Calculated properties

Task: estimate the hybrid DFT (HSE06) result for host Ga-O bond close to the interface of an amorphous Al$_2$O$_3$ film on amorphous InGa$_3$Zn$_2$O$_8$ (0.9 Å into the amorphous InGa3Zn2O8 from interface 2, total charge 0, reaction: Ga-O + H2 → Ga-H + H-O) (remark: one path at one site in one model; not checked against measurements).
Answer: relative energy of the initial state (zero: separated neutral site and H$_2$ gas molecule) 0.64 eV, ΔE$_{TS}$ vs. neutral site + H$_2$(g) 1.58 eV and energy change from the isolated neutral site and gaseous H$_2$ to the final state 1.17 eV

Q: What does PBE0-D3(BJ)/SMD//B3LYP-D4 with no outer waters give for the aqueous conversion of [CeF2(H2O)6]⁺ (dodecahedral, doublet) to [CeF2(H2O)5]⁺ (pentagonal bipyramidal, doublet) (H₂O(l) used to balance the equation) (remark: not checked against measurements)?
A: The standard Gibbs energy difference (products − reactants) at 25 °C is -1.5 kJ/mol.

Q: What does B2GP-PLYP-D3(BJ)//ωB97X-D3(BJ) give for gaseous CF3OCHF2 (name: difluoromethyl trifluoromethyl ether)?
A: The first vertical ionization energy is 13.88 eV.

Q: What does DFT (r2SCAN) give for B trapped at a vacancy of C in TiC in Fm-3m (B next to 6 Ti, including the vacancy's formation, B taken from B2H6 with release of H2, removed C referred to the pure element) (remark: not checked against measurements)?
A: The solution energy E$_{sol}$ excluding zero-point energy is 1.45 eV and the ZPE-corrected solution energy is 1.13 eV.